Computed values

We ran PBEsol on AlBiTi2O6 (space group #146) and found that its DOS within ~0.4 eV of EF is 0.454 states/eV per atom, its spin polarisation of the electronic states near the Fermi level is 41.44 % and its largest on-site spin moment is 0.472 μ_B. When a (111) slab of cubic silver oxide (thickness t = 8.3 Å) is calculated with r2SCAN, the ionization potential (IP) is 5.17 eV. When a (100) slab of Cd3SeTe2 (space group #44) (thickness t = 9.0 Å) is calculated with PBE, the electron affinity (EA) is 3.91 eV. When a (010) slab of β-pentalithium aluminate (thickness t = 9.6 Å) is calculated with TPSS, the calculated Eg (direct) is 3.390 eV.